DFT results

| crystal | case | theory | remark | energy of the heaped or upright form less the flat-lying form [eV] |
|---|---|---|---|---|
| cluster of 5 Mo atoms on the bare monoclinic HfO2(-111) surface | non-reacted adsorption configuration | rev-vdW-DF2 | the same calculation in r2SCAN+rVV10 missed its lab check | -0.79 |
| a 3-atom Ni cluster on α-cristobalite SiO2(101) with 4.9 F per nm² | unreacted with the surface | rev-vdW-DF2 | the same calculation in r2SCAN+rVV10 missed its lab check; an atom lies within the surface; rests on an intact structure that is metastable against reacting with the surface | -0.02 |
| a 2-atom Ru cluster on monolayer MoS2 | unreacted with the surface | DFT-PBEsol | the same calculation in r2SCAN+rVV10 missed its lab check; a much lower form may have been missed; rests on an intact structure that is metastable against reacting with the surface | 2.51 |
| Al_4 on clean Ti-terminated TiN(111) | non-reacted adsorption configuration | RPBE | the same calculation in r2SCAN+rVV10 missed its lab check; a larger cell may hold a lower, longer shape; the slab's magnetism may be an artefact | 1.22 |
| Ag 5-atom cluster on dimerized Si(100)-(2×1) carrying a single H on every dimer atom | non-reacted adsorption configuration | rev-vdW-DF2 | the same calculation in r2SCAN+rVV10 missed its lab check | 0.07 |
| Sn_4 on α-Al2O3(0001) with 15.3 μ-OH per nm² (hydroxylated surface) | non-reacted adsorption configuration | r2SCAN+rVV10 | this method missed its lab check; may include a change of the surface itself; the flat form isn't level | -0.09 |
| Al_6 cluster adsorbed on Cu(100) | non-reacted adsorption configuration | r2SCAN+rVV10 | this method missed its lab check; a larger cell may hold a lower, longer shape | 0.71 |
| Ni5 adsorbed on single-layer 1T-HfS2 | non-reacted adsorption configuration | DFT-PBEsol | the same calculation in r2SCAN+rVV10 missed its lab check; rests on an intact structure that is metastable against reacting with the surface | 2.48 |
| Bi_5 adsorbed on a 2D h-BN monolayer | non-reacted adsorption configuration | DFT-PBEsol | the same calculation in r2SCAN+rVV10 missed its lab check | -1.11 |
| cluster of 4 Mo atoms on the bare AlN(10-10) surface | non-reacted adsorption configuration | rev-vdW-DF2 | the same calculation in r2SCAN+rVV10 missed its lab check; the flat form isn't level | 0.56 |
| iron cluster (n = 6) on a monolayer WSe2 support | non-reacted adsorption configuration | HSE06+D3(BJ)//r2SCAN+rVV10 | the same calculation in r2SCAN+rVV10 missed its lab check; a much lower form may have been missed | -0.95 |
| a 5-atom Ta cluster on bare TiC(100) | unreacted with the surface | DFT-PBEsol | the same calculation in r2SCAN+rVV10 missed its lab check; rests on an intact structure that is metastable against reacting with the surface | 0.32 |
| Pt_6 cluster on bare TaN(100) with a distorted cubic structure of the substrate | non-reacted adsorption configuration | DFT-PBEsol | the same calculation in r2SCAN+rVV10 missed its lab check; the thin slab's layers came apart, and that gain counts as binding; a soft, vacancy-free slab, unlike the real crystal | 1.52 |
| 2-atom Ir cluster on clean beta-phase Si3N4(0001) | non-reacted adsorption configuration | r2SCAN+rVV10 | this method missed its lab check; the surface is metastable, as it has a lower form | 4.05 |
| cluster of 5 Cu atoms on the bare TaC(100) surface | non-reacted adsorption configuration | DFT-PBEsol | the same calculation in r2SCAN+rVV10 missed its lab check | -0.09 |
| a 6-atom Ta cluster on Ti(0001) | unreacted with the surface | RPBE | the same calculation in r2SCAN+rVV10 missed its lab check; the slab's magnetism may be an artefact | -0.43 |
| cluster of 5 Al atoms on the bare ZrN(100) surface | non-reacted adsorption configuration | DFT-PBEsol | the same calculation in r2SCAN+rVV10 missed its lab check | 0.40 |
| a 6-atom Au cluster on Ir(111) | unreacted with the surface | r2SCAN+rVV10 | this method missed its lab check; a larger cell may hold a lower, longer shape | 0.31 |
| adsorbed molybdenum cluster of 2 atoms on clean α-MoO3(010) | non-reacted adsorption configuration | rev-vdW-DF2 | the same calculation in r2SCAN+rVV10 missed its lab check; an atom lies within the surface | 0.58 |
| Zn_3 cluster adsorbed on W(110) | non-reacted adsorption configuration | DFT-PBEsol | the same calculation in r2SCAN+rVV10 missed its lab check | 1.31 |